[HSE] Pt3Al (P4/mbm), Be substituting for Pt (site 3 of 3), 1 in 24: ΔE_sub = -0.4 eV